1. W$_2$SnS$_5$Te (Cm), two-dimensional crystal, 1-layer slab: rVV10 cleavage energy 0.43 J/m2